Q: What does r2SCAN+rVV10 give for HfZr4N4 (I4/m, No. 87)?
A: The mass per unit volume is 8.35 g/cm^3, the signed distance to the hull of all other phases (positive above) is 28 meV/atom, the cohesive energy (E_coh) is 7.35 eV per atom and the N(EF) is 0.45 per eV per atom.

Task: estimate the r2SCAN meta-GGA result for Ba2PBr (R-3m, No. 166).
Answer: mass per unit volume 4.25 g/cm^3, signed distance to the hull of all other phases (positive above) -82 meV/atom and cohesive energy (E_coh) 4.05 eV per atom
When Ba2PBr (R-3m) is measured, the density is 4.33 g/cm³ (anti-α-NaFeO2 type).

Q: What does r2SCAN meta-GGA give for CaFe4As3 (Pnma)?
A: The mass per unit volume is 6.11 g/cm^3, the signed distance to the hull of all other phases (positive above) is 5 meV/atom, the cohesive energy (E_coh) is 4.06 eV per atom and the N(EF) is 0.49 per eV per atom.

Task: estimate the r2SCAN+rVV10 result for Lu4BiP3 (I4/mmm).
Answer: mass per unit volume 9.05 g/cm^3, signed distance to the hull of all other phases (positive above) 117 meV/atom, cohesive energy (E_coh) 5.42 eV per atom and N(EF) 0.09 per eV per atom

Q: What does r2SCAN meta-GGA give for LiRh3Zn4 (I4/mmm, No. 139)?
A: The mass per unit volume is 9.04 g/cm^3, the signed distance to the hull of all other phases (positive above) is 20 meV/atom, the cohesive energy (E_coh) is 3.44 eV per atom and the N(EF) is 0.28 per eV per atom.

Q: What does r2SCAN meta-GGA give for Pd6CuSn2 (C2/m, No. 12)?
A: The mass per unit volume is 11.08 g/cm^3, the signed distance to the hull of all other phases (positive above) is 26 meV/atom, the cohesive energy (E_coh) is 4.31 eV per atom and the N(EF) is 0.36 per eV per atom.

Q: What does r2SCAN meta-GGA give for NaGeAs (P63mc, No. 186)?
A: The mass per unit volume is 4.02 g/cm^3, the signed distance to the hull of all other phases (positive above) is 5 meV/atom and the cohesive energy (E_coh) is 2.96 eV per atom.

Q: What does r2SCAN meta-GGA give for Er2MgCu2 (P4/mbm, No. 127)?
A: The mass per unit volume is 7.81 g/cm^3, the signed distance to the hull of all other phases (positive above) is -20 meV/atom and the N(EF) is 0.97 per eV per atom.

Task: estimate the r2SCAN+D4 result for Ge2SeS (Pmc21, No. 26).
Answer: mass per unit volume 4.70 g/cm^3 and signed distance to the hull of all other phases (positive above) 23 meV/atom

Q: What does r2SCAN meta-GGA give for Mg14CdZnO16 (P4/mmm)?
A: The mass per unit volume is 4.17 g/cm^3, the signed distance to the hull of all other phases (positive above) is 37 meV/atom and the cohesive energy (E_coh) is 4.99 eV per atom.

Task: estimate the r2SCAN+rVV10 result for NiAs-type nickel bismuthide.
Answer: mass per unit volume 11.73 g/cm^3, signed distance to the hull of all other phases (positive above) 4 meV/atom, cohesive energy (E_coh) 3.73 eV per atom and N(EF) 0.62 per eV per atom

Q: What does r2SCAN meta-GGA give for KYCu2O4 (P4/mmm, No. 123)?
A: The mass per unit volume is 5.09 g/cm^3, the signed distance to the hull of all other phases (positive above) is 6 meV/atom and the cohesive energy (E_coh) is 4.91 eV per atom.